At the r²SCAN level, wolframite-type scandium tantalate shows a static dielectric constant of 22.4. According to Boltzmann equation in the hybrid HSE06, with Al's mass set to 114.8, chalcopyrite CuAlS2 (space group I-42d) (temperature: 300, mass of: Al, mass: 114.8) has a mean lattice thermal conductivity at 300 K by the Boltzmann equation in HSE06, with one element's mass changed of 10.58 W/(m K), a lattice thermal conductivity in its best direction at 300 K by the Boltzmann equation in HSE06, with one element's mass changed of 11.46 W/(m K), a lattice thermal conductivity in its worst direction at 300 K by the Boltzmann equation in HSE06, with one element's mass changed of 10.14 W/(m K), a ratio of the best direction's lattice thermal conductivity to the worst's at 300 K by the Boltzmann equation in HSE06, with one element's mass changed of 1.13, a mean lattice thermal conductivity with one isotope of each element at 300 K by the Boltzmann equation in HSE06, with one element's mass changed of 10.62 W/(m K) and a mean width of the phonons, as a share of their frequency, at 300 K by the Boltzmann equation in HSE06, with one element's mass changed of 2.52 %. At the perturbation theory (r2SCAN) level, hexagonal Zn₂InGaO₅ (space group P6₃/mmc) shows an electronic permittivity, as AMSET was given it of 4.1. At the r²SCAN level, orthorhombic Ta₃V₂B₆ (space group Cmmm) shows a shear modulus of 234 GPa and a Young's modulus of 557 GPa. According to r²SCAN, trigonal LiRhBi₂ (space group P3̄m1) has a bulk modulus of 46 GPa. At the HSE level, hexagonal CsTaS₃ (space group P6₃mc) shows a computed band gap of 1.06 eV. At the r²SCAN level, the (201) tetragonal tricadmium silicate surface (space group P4/nmm) shows a surface energy of 1.07 J/m². According to r²SCAN, rhombohedral Co₄ZnSi₃ (space group R3) has a bulk modulus of 212 GPa. At the r²SCAN level, Ca3AuGe3 (space group C2/m) shows a density of 5.47 g/cm³, an energy above competing phases of -3 meV/atom, a cohesive energy of 3.82 eV/atom and a states at Fermi level of 0.23 per eV per atom. According to r²SCAN, L12 NbRu₃ has a formation energy of -0.15 eV per atom. At the r2SCAN+rVV10, from the Fermi surface level, rhombohedral Sc₂BiSe (space group R3̄m) shows a mean plasma frequency of 3.70 eV. At the r2SCAN, for the best-conducting or the mean polarisation level, monoclinic V₅C₂ (space group C2/m) (remark: above a zero of ε1 at 0.11 eV that is too damped to count) shows an energy of the lowest plasmon for the best-conducting or the mean polarisation of 22.27 eV. At the r²SCAN level, stannite Cu₂ZnSiTe₄ shows an electronic permittivity by r2SCAN of 11.20. At the r²SCAN level, the (20-23) surface of δ′-NbN (space group P63/mmc) shows a surface energy of 2.66 J/m². At the r2SCAN+U level, Pr2CuFeO6 (space group P21/c) (remark: 4f levels left out) shows a computed least direct gap of 0.95 eV and a computed band gap with spin-orbit coupling of 0.63 eV. According to r2SCAN+rVV10, hexagonal LiGaGe (space group P6₃mc) has a magnetic moment of 0.00 μB per atom. At the HSE level, wurtz-stannite AgCd₂GaS₄ shows a complexity factor of the holes in HSE06 of 1.4, a hole mass in HSE06, in the lightest direction of 0.58 mₑ, a hole mass in HSE06, in the heaviest direction of 1.89 mₑ, a least vertical distance from the holes' band to the next, near its edge, in HSE06 of 0.05 eV, an assured complexity factor of the holes in HSE06 of 1.4 and an assured density-of-states mass of the holes in HSE06 of 1.37 mₑ. At the r²SCAN level, tetragonal Ga₄GeSb₂Te (space group I4̄2m) shows a lattice thermal conductivity along a at 300 K by the Boltzmann equation in r2SCAN of 13.37 W/(m K), a lattice thermal conductivity along b at 300 K by the Boltzmann equation in r2SCAN of 13.37 W/(m K), a lattice thermal conductivity along c at 300 K by the Boltzmann equation in r2SCAN of 12.41 W/(m K), a free path beyond which half of the heat is carried at 300 K by the Boltzmann equation in r2SCAN of 127.5 nm, a mean lattice thermal conductivity with one isotope of each element at 300 K by the Boltzmann equation in r2SCAN of 13.34 W/(m K) and a share of the heat-carrying phonons' scattering that is by four-phonon collisions at 300 K by the Boltzmann equation in r2SCAN of 10.5 %. According to r²SCAN, Nd2Co5B4 (space group Fmmm) has a volume of 11.7 Å³ per atom. According to r2SCAN, averaged at 300 K, over all directions, β-hafnium molybdate (space group C2/c) has a mean hole mass of 3.78 mₑ. At the r²SCAN level, Ba2Ta2O7 (space group Cmcm) shows a shear modulus of 67 GPa and a Young's modulus of 167 GPa. Measurements on DyCu3S3 (trigonal, P-3) find a density of 5.94 g/cm³ (pycnometric). At the r²SCAN level, DyCu3S3 (space group R-3) shows a density of 6.13 g/cm³ and an energy above competing phases of -4 meV/atom. At the r2SCAN+rVV10 level, tetragonal AgZn₂AlTe₄ (space group I4̄2m) shows a formation energy of -0.46 eV per atom. According to HSE, tetragonal ScIn₃S₆ (space group I4₁/amd) has a computed band gap of 1.80 eV.